DFT results

r2SCAN+SOC predicts that p-type carriers in Ag4CaF6 [P1] (remark: The undoped crystal's own electrons and holes change the coefficient by 10 μV/K or more up to 10¹⁸ per cm³ at 600 K and up to 10¹⁹ at 900 K, and the second set's often at heavier doping and lower temperature too. Those values, of which some even have their sign reversed, hang on the gap, and on giving electrons and holes the same relaxation time. r2SCAN usually makes a gap too narrow. HSE06 gives these bands a gap of 2.35 eV; The holes are so heavy that they may hop rather than move in bands, which the calculation assumes) has a Seebeck coefficient at 900 K and a carrier concentration of 1e+18 cm⁻³ of -538 uV/K, a Seebeck coefficient at 900 K and a carrier concentration of 1e+19 cm⁻³ of 380 uV/K, a Seebeck coefficient at 900 K and a carrier concentration of 1e+20 cm⁻³ of 451 uV/K and a Seebeck coefficient at 900 K and a carrier concentration of 1e+21 cm⁻³ of 255 uV/K.